Calculated properties

crystal & case & functional & remark & activation barrier relative to the adsorbed reactant [eV] & E$_{TS}$ relative to the gas-phase reactant [eV] \\
\hline
the reaction Ru(acac)2(CO)2* → Ru(CH3C(O)CHC(CH2)O)(acac)(CO)2* + H* on Ru(0001) precovered with 15.7 Si per nm² & 1.59 nm² cell, acac: acetylacetonate & r2SCAN+rVV10//rev-vdW-DF2 & the same calculation in rev-vdW-DF2 missed its lab check on clean surfaces' barriers; the search may have missed a lower arrangement of the layer; the barrier may be too low, as DFT didn't follow the whole path & 0.41 & -0.49 \\